Computed values

orthorhombic Fe<sub>2</sub>Ni (Cmmm)
functional: vdW-DF2
mean atomic volume: 12.2 Å^3/atom

Bi4Sb2S3 (P-3m1), +2.25% biaxial strain in the (0001) plane
functional: PET-OMat-S+D3(BJ) (machine-learned potential)
mean atomic volume: 28.2 Å^3/atom